DFT results

compound, space group, system, functional, remark, result
Sn₆NO, R-3, lattice parameters set to V₆NO values, DFT-PBEsol, -, mean NN distance 2.001 Å; average nearest-neighbor distance at the 2-coordinate Sn site 2.004 Å
SrAuAs, P-6m2, "+2.4% biaxial strain in the (0001) plane, other dimensions held", DFT (r2SCAN), -, mean NN distance 2.894 Å; min. Sr–1NN distance 3.380 Å; maximum first-shell bond length around strontium 3.447 Å
Mg₃Ni₂PdGa₃, P-6, "uniaxial strain ∥ [11-20]: +2%, transverse dimensions constant", DFT (r2SCAN), -, mean NN distance 2.596 Å; min. Ga–1NN distance 2.517 Å; maximum first-shell bond length around gallium 3.011 Å
Fe₂CoMn₃Ni₂, R3m, lattice parameters set to Fe₂CoPd₃Ni₂ values, DFT-PBEsol, doubtful, mean NN distance 2.557 Å; average nearest-neighbor distance at the 12-coordinate Mn site 2.602 Å
BaSrMnZn₂As₂O₂, I4mm, "+1% (001) biaxial strain, out-of-plane dimension fixed", DFT (r2SCAN), -, mean NN distance 2.450 Å; min. Sr–1NN distance 2.634 Å; maximum first-shell bond length around strontium 2.634 Å
YFeI, P-3m1, on the lattice of YGaI, r2SCAN+D3(BJ), -, mean NN distance 2.871 Å; average nearest-neighbor distance at the 3-coordinate Fe site 2.399 Å
VNiSi, Pnma, +0.75% shear strain between [001] and [100], DFT (r2SCAN), -, mean NN distance 2.330 Å; min. V–1NN distance 2.502 Å; maximum first-shell bond length around vanadium 3.232 Å
Cu₆Hf₂TaAs₆, P-31m, "+3% (11-20) biaxial strain, out-of-plane dimension fixed", DFT (r2SCAN), -, mean NN distance 2.503 Å; min. As–1NN distance 2.441 Å; maximum first-shell bond length around arsenic 2.792 Å
Co₂IrNi₃Ga₂, P-4m2, "+1.5% (001) biaxial strain, out-of-plane dimension fixed", DFT (r2SCAN), -, mean NN distance 2.532 Å; min. Co–1NN distance 2.533 Å; maximum first-shell bond length around cobalt 2.643 Å
TlRbSn2O3, R-3m, on the lattice of CsRbSn2O3, hybrid DFT (HSE06), -, mean NN distance 2.368 Å; average nearest-neighbor distance at the 6-coordinate Tl site 3.244 Å
Sc₅RhAg₄, P4/mmm, lattice parameters set to Sc₅RhZn₄ values, DFT (r2SCAN), -, mean NN distance 2.852 Å; average nearest-neighbor distance at the 8-coordinate Ag site 2.887 Å
ScPd₂, Fd-3m, -, DFT (r2SCAN), doubtful: two programs disagree under PBEsol, mean NN distance 2.786 Å; unit-cell parameter a 7.452 Å; average nearest-neighbor distance at the 16-coordinate Sc site 3.124 Å
TaTi₂SiC₄, P3m1, "-4.5% (10-10) biaxial strain, out-of-plane dimension fixed", DFT (r2SCAN), -, mean NN distance 1.921 Å; min. C–1NN distance 1.824 Å; maximum first-shell bond length around carbon 2.070 Å
U₂CoS₅, C2/c, "+4.5% (001) biaxial strain, out-of-plane dimension fixed", DFT-PBEsol, -, mean NN distance 2.503 Å; min. S–1NN distance 2.405 Å; maximum first-shell bond length around sulfur 2.805 Å
Ca₂CoNi₃, C2/m, lattice parameters set to Ca₂CoPt₃ values, DFT-PBEsol, -, mean NN distance 2.715 Å; average nearest-neighbor distance at the 12-coordinate Ni site 2.871 Å
WCrO₆, -, 2D sheet, DFT (r2SCAN), -, mean NN distance 1.719 Å; geometric thickness (center to center of the outermost atoms) 6.135 Å; unit-cell parameter a 3.572 Å; length of lattice vector b 3.860 Å; average nearest-neighbor distance at the 5-coordinate Cr site 1.845 Å
KLaTi₂O₆, Amm2, lattice parameters set to KLaZr₂O₆ values, DFT-PBEsol, -, mean NN distance 2.038 Å; average nearest-neighbor distance at the 6-coordinate Ti site 2.087 Å
FePSe, P2₁/c, "uniaxial strain ∥ [001]: +1.5%, transverse dimensions constant", hybrid DFT (HSE06), -, mean NN distance 2.291 Å; min. P–1NN distance 2.291 Å; maximum first-shell bond length around phosphorus 2.341 Å
Sn₂Cu₅S₇, C2, "+2.4% (100) biaxial strain, out-of-plane dimension fixed", DFT (r2SCAN), -, mean NN distance 2.341 Å; min. Cu–1NN distance 2.316 Å; maximum first-shell bond length around copper 2.370 Å
ordered Sr₀.₅Ca₀.₅PdSn₂Si, C2, lattice parameters set to SrCaPd₂Ga₄Si₂ values, DFT (r2SCAN), -, mean NN distance 2.562 Å; average first-shell bond length around the Sn site 2.606 Å
Ag6Ge2O7, P21, "+2% uniaxial strain along [001], other dimensions held", hybrid DFT (HSE06), -, mean NN distance 1.939 Å; min. Ge–1NN distance 1.735 Å; maximum first-shell bond length around germanium 1.799 Å
FePt₃Pd₈, P2/m, lattice parameters set to FePt₃Ni₈ values, DFT-PBEsol, -, mean NN distance 2.518 Å; average nearest-neighbor distance at the 12-coordinate Pd site 2.553 Å
FeIn₄, Im-3m, 120° spiral magnetic order, DFT-PBEsol, -, mean NN distance 2.635 Å
Ni6Cu5Al, Immm, "+2% uniaxial strain along [010], other dimensions held", DFT (r2SCAN), -, mean NN distance 2.491 Å; min. Ni–1NN distance 2.483 Å; maximum first-shell bond length around nickel 2.535 Å